Simulation summary

formula; symmetry; case; method; remark; computed band gap [eV]
tetragonal Zr₂HfSiO₈; No. 82; -; N12; -; 4.2
orthorhombic FeZn₂(0 0 1) surface; No. 63; d_slab = 12.6 Å; PBEsol+DMFT; -; 0.0
orthorhombic KInSe(1 1 0) surface; No. 63; d_slab = 11.8 Å; HSE06; -; 0.4
hexagonal TiAgIn(112̄0) surface; No. 194; d_slab = 4.6 Å; HSE06; -; 0.0
orthorhombic Ta₃CuPd; No. 42; -; PBEsol; doubtful: it relaxed to a cell whose proportions differ from the given one's by over 8%; 0.0
monoclinic HfTiVSe₆; No. 8; 2D sheet, 1-layer; vdW-DF-cx; -; 0.0
Al; -; film, in (101̄1) orientation,, ca. 11 Å thick, outermost aluminum exchanged for indium; r2SCAN; -; 0.0
Hf4Zr3Ti3CuRh; R3m; -; WC; -; 0.0
monoclinic VMo₄(1 0 0) surface; No. 12; d_slab = 6.3 Å; r2SCAN; -; 0.0
tetragonal Y₅Ir₄In(1 1 0) surface; No. 123; d_slab = 7.1 Å; N12; -; 0.0
trigonal Al₂C; No. 164; -; HSE06; -; 0.0
orthorhombic Sc₈Ag₄LiMg₂Cu; No. 44; -; PBEsol; -; 0.0
monoclinic Fe₂Au₄Pd₃; No. 12; -; AM05; -; 0.0
Li2YLuF8; I-4; -; r2SCAN; -; 8.1
orthorhombic ScZrTiNbC₄; No. 74; -; HSE06; -; 0.0
cubic YbHg(1 1 0) surface; No. 221; d_slab = 15.6 Å; PBEsol; -; 0.0
cubic Fe₁₂Si₃Ge; No. 221; -; TM; -; 0.0
rhombohedral VTa₂NbC₄(112̄0) surface; No. 166; d_slab = 6.2 Å; r2SCAN; -; 0.0
Ag6CdHg2Sn3S6Se6; P1; -; HSE06; -; 0.8
rhombohedral HgPbO₃(112̄0) surface; No. 148; d_slab = 11.6 Å; LDA; doubtful: the gap is so narrow that the bands may be crossed or inverted; 0.1
KLi2NiO2; I4/mmm; -; HISS; doubtful; 4.2
monoclinic Sn₂Ge₂SeS₅; No. 4; -; LDA; -; 1.3
orthorhombic CsKC₂(0 1 0) surface; No. 62; d_slab = 8.8 Å; HSE06; -; 3.3
alpha-NaAlH₄(1 0 1) surface; -; d_slab = 9.0 Å; HSE06; -; 5.5
tetragonal In₂Ga₂BAs₅(1 0 0) surface; No. 119; d_slab = 4.0 Å; HISS; -; 1.5
orthorhombic In₂AlSb₃(1 0 0) surface; No. 36; d_slab = 8.9 Å; LDA; -; 0.0
rhombohedral KAcSeTe; No. 160; -; HSE06; -; 2.8
tetragonal Ag₅ZnAs; No. 123; -; HSE12s; -; 0.0
rhombohedral BSe; No. 160; 2D sheet, 2-layer stack; HISS; -; 3.7
RhZn2Ga; P63/mmc; (0001) surface, 15.8 Å film; optB88-vdW; -; 0.0
WC-type ZrSe(112̄0) surface; No. 187; d_slab = 21.2 Å; HSE06; doubtful: the gap is so narrow that the bands may be crossed or inverted; 0.1
orthorhombic RbAu₂PSe₄; No. 23; -; HISS; -; 2.5